IrSi(011) slab with one Pt atom substituted at the Ir site 3.5 Å below its Si-terminated surface, axes b < a < c | BEEF-vdW on rescaled rev-vdW-DF2 geometries (remark: the same calculation in rev-vdW-DF2 missed its lab check on pure metals) | substitution energy (Pt taken from solid Pt, Ir returned to solid Ir): -0.16 eV
substitutional Cl at a site 4.2 Å below the Ru(0001) surface | rev-vdW-DF2 (remark: this method missed its lab check on pure metals) | substitution energy (Cl taken from gaseous HCl minus ½ H2, Ru returned to solid Ru): 4.26 eV